DFT results

RPA@r2SCAN run on NaGaSe2O8 (space group #12) finished: formation energy per atom = -1.26 eV per atom
DFT-LDA run on Cu2Ga2Ge (space group #164) finished: formation energy per atom = 0.04 eV per atom